Calculated properties

[PBE0-D3(BJ)//ωB97X-D3(BJ)] gas-phase dissociative ionization e⁻ + Hf(CH2tBu)Cl3 → HfCl3 + CH2tBu⁺ (rearranged) + 2 e⁻ (remark: not checked against measurements): thermochemical threshold energy at 0 K = 9.61 eV
[CCSD(T)//ωB97X-D3(BJ)] gaseous SiH2MeCl, name: chloro(methyl)silane (remark: not checked against measurements): vertical ionization energy = 11.31 eV, adiabatic ionization energy = 10.53 eV
[RPBE] chlorine at the coincidence-lattice interface of rhodium (111) with the nitrogen-terminated (0001) face of WC-type TaN, solute coverage 1 atom per 1.00 nm², 16:13 coincidence cell, 13.9° rotation, TaN strained 1.5% and 1.5% (remark: the same calculation in r2SCAN missed its lab check; an idealized interface, with no sites tried inside the TaN; the fracture surfaces are metastable): Rice-Wang change in the work of separation per solute atom (negative if embrittling) (solute on the Rh fracture surface) = -3.13 eV
[HSE06-D3(BJ)//r2SCAN+rVV10] Si(100)-(2×1):H with one H on each dimer atom, etch step (*Si)2(*SiH)SiH + HF(g) + H2O(g) → (*Si)(*SiH)SiHF + *SiH + H2O(g) (HF breaking the Si-Si back bond, with H2O as the proton's relay), in-plane supercell area: 1.18 nm2 (remark: not checked against measurements): co-adsorption energy of both molecules before reaction (negative if bound) = -0.68 eV, reaction energy (from the separated reactants to the separated products) = -0.32 eV, reaction energy (from the separated reactants to the adsorbed products, before desorption) = -0.64 eV, desorption energy of the gaseous product = 0.31 eV
[rev-vdW-DF2] CH3NCH/Mo(110): shortest bond from adsorbate C to surface Mo = 2.15 Å, shortest bond from adsorbate N to surface Mo = 2.17 Å, C-H bond length within the adsorbate = 1.10 Å, longest C-N bond length within the adsorbate = 1.48 Å
[rev-vdW-DF2] CHCHCCH2O/Ru(10-15): shortest bond from adsorbate C to surface Ru = 2.08 Å, shortest bond from adsorbate O to surface Ru = 2.05 Å, longest C-H bond length within the adsorbate = 1.12 Å, longest C-C bond length within the adsorbate = 1.51 Å, C-O bond length within the adsorbate = 1.43 Å
[PBE0-D3(BJ)//ωB97X-D3(BJ)] gas-phase dissociation AlMe2(GeH3) → AlMe(GeH3) + CH3 (remark: not checked against measurements): bond dissociation energy at 0 K = 3.31 eV
[DFT-LDA] Yb-doped monoclinic HfO2 (P21/c) with Yb on 6.25% of cation sites and charge-compensating vacancies on 1.56% of O sites, fully relaxed Hf30Yb2O63 supercell, one special quasi-random structure (remark: not checked against measurements; 4f levels left out): computed band gap (counting any defect levels) = 3.53 eV
[hybrid DFT (HSE06)] oxygen vacancy with incorporated fluorine near the interface between amorphous HfO2 and the amorphous InGaZn4O7 beneath it, 1.0 Å into the a-HfO2 from interface 1 (remark: one site in one model; shallow levels aren't counted): stable charge across the gap of amorphous InGaZn4O7 = 1 e
[RPBE ΔSCF on r2SCAN+rVV10 geometries] bare RuAl(110), Si atom (bonded to 4 C) of intact adsorbed SiMe4, coverage 1.00 per nm² (remark: its lab check passed, but had no case like this; the hole is probably overscreened in this small cell): core-level Si 2p3/2 binding energy (from the Fermi level, calibrated to one measured line) = 100.33 eV
[ωB97X-D3(BJ)] the reactant complex of the gas-phase reaction Hf(CH3O)3Cp + SiH3OH → Hf(OSiH3)(CH3O)2Cp + CH3OH, singlet; second reactant: a molecular model of a lone silanol, in its smallest model; surface modeled: silica: H-O distance (bond that the reaction forms) = 2.87 Å, H-O Mayer bond order (bond that the reaction forms) = 0.00
[DFT (r2SCAN)] amorphous 1:2:1 indium-gallium-zinc oxide, In atom (neighbours O at 2.07, 2.08, 2.12, 2.14 and 2.18 Å; nearest metal Zn at 2.87 Å; 5.19 Å from the defect) at an O vacancy holding one H (charge 0; as H on metal; the missing O was bonded to 1 In and 2 Ga; nearest metals Ga at 1.9 Å, In at 2.6 Å, Ga at 2.7 Å, In at 3.0 Å and In at 3.6 Å) (remark: not checked against measurements; a learned potential made the glass; this method's Ga and In couplings were 30 to 70% too small in two measured radicals; the isotropic part lacks core polarization; this form is never the stable one in HSE06): isotropic ¹¹⁵In hyperfine coupling = 37.2 MHz, principal ¹¹⁵In hyperfine value (smallest in size) = 31.7 MHz, principal ¹¹⁵In hyperfine value (middle in size) = 33.0 MHz, principal ¹¹⁵In hyperfine value (largest in size) = 46.8 MHz
[hybrid DFT (HSE06)] monoclinic HfO2 (P21/c), interstitial N next to interstitial N, in its lowest form at each charge (remark: not checked against measurements): change in formation energy at a hydrostatic volume change of -1.5% (charge +4, Fermi level at the valence band top) = 223 meV, change in formation energy at a hydrostatic volume change of +1.5% (charge +4, Fermi level at the valence band top) = -287 meV, change in formation energy at -2% biaxial strain in the (001) plane (charge +4, Fermi level at the valence band top) = 353 meV, change in formation energy at +2% biaxial strain in the (001) plane (charge +4, Fermi level at the valence band top) = -550 meV, change in formation energy at -1% strain under uniaxial stress along [100] (charge +4, Fermi level at the valence band top) = 53 meV, change in formation energy at +1% strain under uniaxial stress along [100] (charge +4, Fermi level at the valence band top) = -68 meV
[DFT (r2SCAN)] LuZn3 (Pnma, #62), at the r2SCAN equilibrium geometry, lattice constants ordered b < a < c: product ρλ of resistivity and mean free path (constant mean free path, along a) = 15.2 ×10⁻¹⁶ Ω m², product ρλ of resistivity and mean free path (constant mean free path, along b) = 12.8 ×10⁻¹⁶ Ω m², product ρλ of resistivity and mean free path (constant mean free path, along c) = 24.8 ×10⁻¹⁶ Ω m², product ρλ of resistivity and mean free path (constant mean free path, from the conductivity's mean over directions) = 16.3 ×10⁻¹⁶ Ω m²
[HSE06 (partly with r2SCAN force constants) + T-matrix and Boltzmann transport] diamond-cubic Ge, substitutional ruthenium, neutral, defect concentration 1 × 10²⁰ cm⁻³ (remark: the same calculation in r2SCAN missed its lab check; from a small supercell, whose images affect the defect strongly): mean phonon-defect scattering rate from the mass change alone (0.5 THz) = 0.0016 ns⁻¹, mean phonon-defect scattering rate from the mass change alone (1 THz) = 0.031 ns⁻¹, mean phonon-defect scattering rate from the mass change alone (1.5 THz) = 0.24 ns⁻¹, mean phonon-defect scattering rate from the mass change alone (2 THz) = 2.4 ns⁻¹, mean phonon-defect scattering rate from the mass change alone (3 THz) = 3.9 ns⁻¹, mean phonon-defect scattering rate from the mass change alone (4 THz) = 1.7 ns⁻¹
[PBEsol ΔSCF on r2SCAN+rVV10 geometries] bare α-Al2O3(0001), surface O atom (bonded to 2 Al, and to B of the adsorbate; 0.5 Å above the adsorbate-free surface's top heavy atom; one of 2 alike) beside reacted BCl3 (split into BCl2 (on Al and O) and Cl (on Al)), coverage 0.73 per nm² (remark: its lab check passed, but had no case like this; other products may be lower): core-level O 1s binding energy (from the vacuum level of the adsorbate-free surface, calibrated to one measured line) = 536.87 eV, core-level O 1s binding-energy shift (relative to the substrate's own line) = 1.40 eV
[rev-vdW-DF2] single hafnium atom substituted into the iridium lattice 1.8 Å beneath the (100) face (remark: this method missed its lab check on pure metals; the real surface reconstructs, unlike this one): substitution energy (Hf taken from solid Hf, Ir returned to solid Ir) = -2.68 eV, segregation energy (from the like site 3.8 Å deep, negative if this site is favored) = -0.44 eV
[rev-vdW-DF2//r2SCAN+rVV10] bare TiN(100), reaction Mo(PhEt)2 → Mo(PhEt)* + PhEt* (Mo(PhEt)2 = bis(ethylbenzene)molybdenum) at a full inhibitor layer of pyridine (bound by pyridine → C5H4N* + ½ H2; 4.5 per nm²), less one molecule per cell,, 1.78 nm² cell (remark: not checked against measurements; a structure isn't fully relaxed; from a constrained structure, not a true saddle): transition-state energy (relative to the separated reactants) = 4.81 eV, shift of the transition-state energy by the inhibitor (inhibited less uninhibited surface, each at its best site) = 4.61 eV
[r2SCAN+rVV10] ZrO2(-111) (monoclinic, clean surface), etch step PF3(g) → F (on 1 Zr) + PF2 (on 1 O and 2 Zr) (PF3 breaking its P-F bond), lateral cell size: 1.33 nm² (remark: the saddle covers only a later part of the step): F-P distance at the transition state (a bond that the reaction breaks) = 2.20 Å
[r2SCAN+rVV10] Si(110) surface with its remaining dangling bonds terminated by H, reaction Si2H6(g) → SiH3* + SiH3* (dissociative adsorption) at two bonded surface atoms (bare Ge and bare Ge), 1.25 nm² simulation cell: zero-point correction to the activation barrier (from the adsorbed state) = -0.04 eV, zero-point correction to the transition-state energy (relative to the separated reactants) = -0.02 eV, zero-point correction to the adsorption energy before reaction = 0.02 eV, zero-point correction to the reaction energy (from the separated reactants to the product) = 0.07 eV
[DFT-LDA] perovskite phase of SrHfO3, coherent (001) layer, biaxial misfit strain um = +3%, Pnma phase, pseudo-cubic axes ordered a ≤ b (remark: the same calculation in PBEsol on the r2SCAN+rVV10 structure missed its lab check): optical permittivity along a = 4.49, optical permittivity along b = 4.49, optical permittivity along c = 4.41
[HSE06 on r2SCAN geometries] amorphous 1:1:2 indium-gallium-zinc oxide, O atom (bonded to 1 In and 2 Ga; 3.34 Å from the defect) at an O vacancy holding one H (charge -1; as H on metal; the missing O was bonded to 1 In, 1 Ga and 2 Zn; nearest metals Zn at 1.9 Å, Zn at 1.9 Å, In at 2.5 Å, Ga at 2.9 Å and In at 3.4 Å) (remark: such values missed their lab check; a learned potential made the glass; it may ionize in a larger cell; metals trap two of the electrons, and in HSE06 such forms are almost never as stable as charge +1; includes a lasting rearrangement of the glass): quadrupole coupling C_Q of ¹⁷O = 4.60 MHz
[rev-vdW-DF2] the reaction CH2CHCHCHO* → CH2CHCHCO* + H* on Rh(111) (remark: this method missed its lab check): activation barrier from the adsorbed reactant = 0.29 eV
[r2SCAN-D4//ωB97X-D3(BJ)] gas-phase dissociative electron attachment e⁻ + NiCl2(NCMe) → NiCl(NCMe)⁻ + Cl, NCMe: acetonitrile (remark: not checked against measurements): thermochemical threshold energy at 0 K = 2.00 eV